First-principles data

r2SCAN on HSE06 geometries gives substitutional vanadium on the Si site next to substitutional S on the C site in 4H-SiC (4H polytype, charge +2, spin 1/2, on the quasi-cubic site of C and the quasi-cubic site of Si, about Cs symmetry, nucleus: S with 3 Si at 2.19 to 2.20 Å and 1 V at 2.38 Å, part of the defect, 2.38 Å from the atom with the most spin) (remark: the isotropic part lacks core polarization) an isotropic ³³S hyperfine constant of -7.49 MHz and a ³³S anisotropic hf interaction constant b (A_parallel = a_iso + 2b) of -0.36 MHz.

HSE06 predicts that the Ti_Hf–S_O pair in monoclinic HfO2 (charge -2, spin 1, on the O site with 3 Hf at a mean 2.08 Å, about C1 symmetry, nucleus: S with 1 Ti at 2.33 Å and 3 Hf at 2.36 to 3.07 Å, part of the defect, 2.33 Å from the atom with the most spin) (remark: the isotropic part lacks core polarization) has an isotropic ³³S hyperfine constant of -5.98 MHz and a ³³S anisotropic hf interaction constant b (A_parallel = a_iso + 2b) of 0.24 MHz.

DD-PBE0 on HSE06 geometries gives C on Si's site next to S on O's site in alpha-quartz SiO2 in P3221 (charge +1, spin 1/2, about C1 symmetry, nucleus: S with 1 Si at 2.09 Å, part of the defect and with the most spin) (remark: the isotropic part lacks core polarization) an isotropic ³³S hyperfine constant of 13.3 MHz and a ³³S anisotropic hf interaction constant b (A_parallel = a_iso + 2b) of 84.2 MHz.

DD-PBE0 on HSE06 geometries gives the S_C–B_C pair in cubic diamond (C) (charge 0, spin 1/2, about Cs symmetry, nucleus: S with 3 C at 1.70 to 1.76 Å and 1 B at 1.72 Å, part of the defect and with the most spin) (remark: the isotropic part lacks core polarization) an isotropic ³³S hyperfine constant of 74.8 MHz and a ³³S anisotropic hf interaction constant b (A_parallel = a_iso + 2b) of 27.5 MHz.